First-principles data

r2SCAN run on interfacial Cu at coincident Ir(111)/TiN(001), lowest-energy site, one solute atom per 1.02 nm², 16:11 surface unit cell match, twist angle 4.3°, TiN strain 3.6% and 0.3% (remark: an idealized interface, with no sites tried inside the TiN) finished: smallest Cu-Ir spacing around the Cu solute = 2.64 angstrom, smallest Cu-Ti spacing around the Cu solute = 2.76 angstrom, smallest Cu-N spacing around the Cu solute = 2.82 angstrom, Q_Bader(Cu solute) = 0.26 e, Hirshfeld magnetic moment of the copper solute = 0.00 μ_B, Voronoi polyhedral volume of the Cu solute atom = 14.7 Å³